Calculations on a Ga atom (bonded to 4 O; 3.47 Å from the defect) at interstitial H (charge -1; as a hydroxyl; nearest metals Ga at 2.4 Å, Ga at 2.5 Å, Ga at 2.6 Å, Ga at 2.8 Å and Zn at 3.0 Å) in a-GaZnO (Ga:Zn = 2:1) with HSE06 on r2SCAN geometries (remark: such values missed their lab check; a learned potential made the glass; metals trap two of the electrons; includes a lasting rearrangement of the glass) yield a NQCC C_Q for Ga-71 of 14.5 MHz.
With r2SCAN with semicore states, we obtain for a Ga atom (bonded to 4 O at 1.80 to 1.88 Å) in amorphous In-Ga-Zn oxide (In:Ga:Zn = 4:1:1) (defect-free, quenched sample 5) (remark: such values missed their lab check; a learned potential made the glass) a NQCC C_Q for Ga-71 of -19.1 MHz.
With LAK on r2SCAN geometries, we obtain for a Ga atom (bonded to 4 O at 1.80 to 2.02 Å) in amorphous oxide with a metal composition of In:Ga:Zn = 2:3:1 (quenched, defect-free, sample ID 6) (remark: such values missed their lab check; a learned potential made the glass) a NQCC C_Q for Ga-71 of 35.0 MHz.
Calculations on a Ga atom (bonded to 4 O; 3.38 Å from the defect) at an O vacancy (charge 0; the missing O was bonded to 2 In and 1 Zn; nearest metals In at 2.0 Å, Zn at 2.3 Å, In at 2.6 Å, Zn at 2.6 Å and In at 3.0 Å) in amorphous In-Ga-Zn oxide (In:Ga:Zn = 2:1:3) with LAK on r2SCAN geometries (remark: such values missed their lab check; a learned potential made the glass; it may ionize in a larger cell) yield a NQCC C_Q for Ga-71 of 18.8 MHz.
Calculations on a Ga atom (bonded to 4 O; 3.61 Å from the defect) at an O vacancy with one H 3.9 Å away (charge -1; as H on metal; the missing O was bonded to 2 Ga and 2 Zn; the metals nearest to the vacant site are Ga at 1.4 Å, Ga at 1.7 Å, Ga at 2.1 Å, Ga at 3.0 Å and Ga at 3.6 Å) in a-GaZnO (Ga:Zn = 5:1) with r2SCAN meta-GGA (remark: such values missed their lab check; a learned potential made the glass; metals trap two of the electrons; the sign means little, as η is near 1) yield a NQCC C_Q for Ga-71 of 7.2 MHz and an asymmetry ηQ of the quadrupole coupling tensor of 0.99.
With LAK on r2SCAN geometries, we obtain for a Ga atom (neighbours O at 1.83, 1.86 and 1.88 Å; H at 1.56 Å; nearest metal Ga at 2.93 Å; 1.56 Å from the defect) at an O vacancy holding one H (charge -1; as H on metal; the missing O was bonded to 1 In, 2 Ga and 1 Zn; nearest metals Ga at 1.5 Å, Zn at 1.7 Å, In at 2.4 Å, Ga at 2.5 Å and Ga at 2.9 Å) in amorphous InGaZnO4 (remark: such values missed their lab check; a learned potential made the glass; it may ionize in a larger cell; metals trap two of the electrons, and in HSE06 such forms are almost never as stable as charge +1; the sign means little, as η is near 1) a NQCC C_Q for Ga-71 of 11.6 MHz and an asymmetry ηQ of the quadrupole coupling tensor of 1.
Calculations on a Ga atom (bonded to 5 O at 1.90 to 2.18 Å) (the lower in coupling of 2 such) in a-InGaO (In:Ga = 1:2) (quenched, defect-free, sample ID 4) with LAK on r2SCAN geometries (remark: such values missed their lab check; a learned potential made the glass) yield a NQCC C_Q for Ga-71 of -11.3 MHz.
With r2SCAN meta-GGA, we obtain for a Ga atom (bonded to 5 O; 3.60 Å from the defect) at interstitial H (charge -1; as H on metal; nearest metals Ga at 1.6 Å, In at 2.0 Å, In at 3.3 Å, Ga at 3.4 Å and Ga at 3.5 Å) in a-InGaO (In:Ga = 1:5) (remark: such values missed their lab check; a learned potential made the glass; usually not the lowest form at this charge; the sign means little, as η is near 1) a NQCC C_Q for Ga-71 of -21.3 MHz and an asymmetry ηQ of the quadrupole coupling tensor of 0.91.
Calculations on a Ga atom (bonded to 5 O at 1.85 to 2.00 Å) in Ga2O3 (amorphous) (quenched, defect-free, sample ID 8) with LAK on r2SCAN geometries (remark: such values missed their lab check; a learned potential made the glass) yield a NQCC C_Q for Ga-71 of -7.5 MHz.
Calculations on a Ga atom (bonded to 4 O; 2.89 Å from the defect) at an O vacancy holding one H (charge +1; as H on metal; the missing O was bonded to 1 In and 2 Ga; nearest metals Ga at 1.7 Å, In at 2.7 Å, Ga at 2.9 Å, Ga at 3.0 Å and Zn at 3.1 Å) in amorphous oxide with a metal composition of In:Ga:Zn = 1:2:1 with r2SCAN meta-GGA (remark: such values missed their lab check; a learned potential made the glass) yield a NQCC C_Q for Ga-71 of 35.8 MHz and an asymmetry ηQ of the quadrupole coupling tensor of 0.47.
Calculations on a Ga atom (bonded to 4 O at 1.81 to 1.88 Å) (the higher in coupling of 2 such) in a-GaZnO (Ga:Zn = 1:2) (quenched, defect-free, sample ID 3) with LAK on r2SCAN geometries (remark: such values missed their lab check; a learned potential made the glass) yield a NQCC C_Q for Ga-71 of 12.1 MHz.
With HSE06 on r2SCAN geometries, we obtain for a Ga atom (bonded to 4 O; 3.70 Å from the defect) at an O vacancy (charge +2; the missing O was bonded to 3 Ga; nearest metals Ga at 2.4 Å, Ga at 2.7 Å, Ga at 2.9 Å, Ga at 3.3 Å and Ga at 3.5 Å) in amorphous oxide with a metal composition of In:Ga:Zn = 1:4:1 (remark: such values missed their lab check; a learned potential made the glass; the sign means little, as η is near 1) a NQCC C_Q for Ga-71 of -15.6 MHz.
With LAK on r2SCAN geometries, we obtain for a Ga atom (bonded to 4 O; 3.32 Å from the defect) at interstitial H (charge -1; as H on metal; nearest metals Zn at 1.7 Å, In at 1.9 Å, In at 2.7 Å, In at 3.3 Å and Ga at 3.3 Å) in amorphous oxide with a metal composition of In:Ga:Zn = 5:1:3 (remark: such values missed their lab check; a learned potential made the glass; usually not the lowest form at this charge) a NQCC C_Q for Ga-71 of -13.8 MHz.
With LAK on r2SCAN geometries, we obtain for a Ga atom (bonded to 5 O at 1.88 to 2.08 Å) in a-GaZnO (Ga:Zn = 1:1) (quenched, defect-free, sample ID 6) (remark: such values missed their lab check; a learned potential made the glass) a NQCC C_Q for Ga-71 of -12.9 MHz.
Calculations on a Ga atom (neighbours O at 1.84, 2.01, 2.04 and 2.07 Å; H at 1.68 Å; nearest metal Zn at 2.80 Å; 1.68 Å from the defect) at an O vacancy holding two H (charge +2; as one H on metal and a hydroxyl; the missing O was bonded to 2 In and 1 Ga; nearest metals Ga at 1.8 Å, In at 2.3 Å, In at 2.4 Å, Zn at 3.4 Å and Zn at 3.7 Å) in amorphous oxide with a metal composition of In:Ga:Zn = 5:1:6 with r2SCAN meta-GGA (remark: such values missed their lab check; a learned potential made the glass) yield a NQCC C_Q for Ga-71 of -26.1 MHz and an asymmetry ηQ of the quadrupole coupling tensor of 0.63.
Calculations on a Ga atom (bonded to 4 O; 3.71 Å from the defect) at an O vacancy with one H 2.1 Å away (charge -1; as H on metal; the missing O was bonded to 1 Ga and 3 Zn; the metals nearest to the vacant site are Ga at 1.5 Å, Zn at 1.7 Å, Zn at 1.8 Å, Zn at 2.0 Å and Zn at 3.3 Å) in amorphous In-Ga-Zn oxide (In:Ga:Zn = 1:1:2) with r2SCAN meta-GGA (remark: such values missed their lab check; a learned potential made the glass; it may ionize in a larger cell; metals trap two of the electrons, and in HSE06 such forms are almost never as stable as charge +1) yield a NQCC C_Q for Ga-71 of 23.6 MHz and an asymmetry ηQ of the quadrupole coupling tensor of 0.41.